RhF$_2$_ad on the RhAl(110) facet terminated by both Al and Rh and already bearing Cl adatoms at an areal density of 3.0 nm⁻², surface cell area 1.01 nm²
functional: RPBE//rev-vdW-DF2
remark: the same calculation in rev-vdW-DF2 missed its lab check on clean surfaces
formation energy E$_f$ with respect to solid rhodium and gaseous HF and H$_2$: 0.12 eV
adsorption energy difference from the bare surface (positive if weaker): 0.06 eV

CH$_3$CHI* on dmpd-precovered Ru(0001) (1.3 dmpd/nm²), 1.59 nm² cell, dmpd: 2,4-dimethylpentadienyl
functional: r2SCAN+rVV10//rev-vdW-DF2
remark: the same calculation in rev-vdW-DF2 missed its lab check on clean surfaces
E$_f$ [CH$_4$(g)/HI(g)/H$_2$(g) reference]: 0.54 eV

Sn on Ga's site near the interface of amorphous HfO2 on amorphous InGaZnO4, 6.2 Å into the amorphous InGaZnO4 from interface 1, at a site bonded to 4 O, Fermi level at the VBM of amorphous InGaZnO4, against grey Sn and α-Ga
functional: HSE06 hybrid DFT
remark: one site in one model; a hybrid's energy for a metal is a doubtful reference; not checked against measurements
formation energy of the +1 charge state: -1.01 eV

oxygen vacancy (V_O) in the vicinity of the Al$_2$O$_3$/Ge(001) interface, 0.4 Å into the amorphous Al2O3 from interface 1, the upper (001) face of Ge against Al2O3, at a site bonded to 1 Al + 2 Ge, Fermi level at the VBM of Ge, against O2 molecules
functional: r2SCAN meta-GGA
remark: one site in one model; includes a wider rearrangement of the stack; the carrier is trapped on other atoms nearby; its rebonding leaves an atom further out short of a bond; not checked against measurements
formation energy of the -1 charge state: 4.07 eV
formation energy of the -2 charge state: 4.47 eV

Sc(CH3C(O)CHC(CH2)O)(acac) adsorbed on Sc/Si-terminated ScSi(010) (axes c < a < b), acac: acetylacetonate
functional: r2SCAN+rVV10//rev-vdW-DF2
remark: the same calculation in rev-vdW-DF2 missed its lab check
ΔE$_f$ [Sc(s), CH$_4$(g), H$_2$O(g), H$_2$(g) reference]: 2.59 eV

Al(N(CH3)2)3Cl adsorbed on Al/Cu-terminated θ-CuAl2(101)
functional: rev-vdW-DF2
remark: this method missed its lab check; the surface itself rearranges
formation energy relative to Al(s), CH$_4$(g), NH$_3$(g), HCl(g) and H$_2$(g): 1.05 eV

nitrogen on the oxygen site near the interface of a-Al$_2$O$_3$ on a-InGaZnO$_4$, 0.4 Å into the amorphous Al2O3 from interface 2, at a site bonded to 2 Al + 2 In, Fermi level at the VBM of amorphous InGaZnO4, against N2 molecules and O2 molecules
functional: HISS
remark: one site in one model; includes a wider rearrangement of the stack; not converged with the cell's size; not checked against measurements
formation energy of the +3 charge state: -2.01 eV

Sn on Zn's site near the interface of amorphous Al2O3 on amorphous InGaZn4O7, 0.3 Å into the amorphous Al2O3 from interface 2, at a site bonded to 3 O, Fermi level at the VBM of amorphous InGaZn4O7, against grey Sn and hcp Zn
functional: r2SCAN meta-GGA
remark: one site in one model; not checked against measurements
formation energy of the +2 charge state: -1.69 eV
formation energy of the +1 charge state: -0.56 eV
formation energy of the 0 charge state: 0.33 eV

interstitial H near the interface of Si3N4 on Si(111), 2.4 Å into the Si from interface 2, bonded to 1 Si at charge +1, bonded to 1 Si at charge -1, Fermi level at the VBM of Si, against H2 molecules
functional: HSE06 hybrid DFT
remark: one site in one model; not checked against measurements
formation energy of the +1 charge state: -0.48 eV
formation energy of the 0 charge state: 1.26 eV
formation energy of the -1 charge state: 2.27 eV

an O vacancy holding one H in amorphous In-Ga-Sn-Zn oxide (In:Ga:Sn:Zn = 2:1:1:2), mean over sites, Fermi level at the conduction band minimum, against ½O2 and ½H2
functional: HSE06 hybrid DFT
remark: a learned potential made the glass; not checked against measurements
energy required to form the defect in charge state +1: 2.96 eV

BOC(CH$_3$)(CHC(CH$_3$)(O)) on the (100) surface of rhodium
functional: RPBE//rev-vdW-DF2
remark: the same calculation in rev-vdW-DF2 missed its lab check
E$_f$ (vs. BH$_3$(g), H$_2$O(g), CH$_4$(g), H$_2$(g)): 4.00 eV

V_O near the interface of amorphous Al$_2$O$_3$ deposited on monolayer MoS$_2$, 3.7 Å inside amorphous Al$_2$O$_3$ from interface 1, site coordinated by 3 Al, Fermi level at the valence band maximum of single-layer MoS$_2$, relative to O$_2$ molecules
functional: r2SCAN+rVV10
remark: one site in one model; not converged with the cell's size; not checked against measurements
formation energy of the +1 charge state: 4.85 eV

a-InGaZnO (In:Ga:Zn = 1:4:1) with one O atom replaced by F, O site, originally CN = 3 with r(O–Ga) = 1.87, 2.10 Å and r(O–In) = 2.18 Å, E$_C$ − E$_F$ = 0, w.r.t. ½F$_2$ and ½O$_2$
functional: HSE06 hybrid DFT
remark: a learned potential made the glass; not checked against measurements; one site in one model
energy required to form the defect in charge state +1: -1.59 eV

interstitial H defect in the near-interface region of a SiO$_2$/4H-SiC(11$\bar{2}$0) stack, 6.8 Å into the 4H-SiC from interface 1, bonded to 1 C + 1 Si at charge +1, bonded to 4 Si at charge -1, Fermi level at the VBM of 4H-SiC, against H2 molecules
functional: HISS
remark: one site in one model; not checked against measurements
formation energy of the +1 charge state: 0.36 eV
formation energy of the 0 charge state: 3.16 eV

interstitial hydrogen near the interfaces of a Hf$_{0.5}$Zr$_{0.5}$O$_2$/SiO$_2$ bilayer dielectric on Si(001), 0.7 Å into the amorphous SiO2 from interface 1, the upper (001) face of Si against SiO2, bonded to 2 Si at charge +1, bonded to 1 Si at charge -1, Fermi level at the VBM of Si, against H2 molecules
functional: HSE06 hybrid DFT
remark: one site in one model; its rebonding leaves an atom further out short of a bond; not checked against measurements
formation energy of the 0 charge state: 1.31 eV

As vacancy near the heterointerface of In$_{0.5}$Al$_{0.5}$As grown pseudomorphically on In$_{0.5}$Ga$_{0.5}$As(001), 3.7 Å into the In0.5Ga0.5As from interface 1, at a site bonded to 2 Ga + 2 In, Fermi level at the VBM of In0.5Ga0.5As, against grey As
functional: r2SCAN meta-GGA
remark: one site in one model; not checked against measurements
formation energy of the +3 charge state: 3.33 eV
formation energy of the +1 charge state: 2.29 eV
formation energy of the 0 charge state: 2.80 eV
formation energy of the -2 charge state: 4.17 eV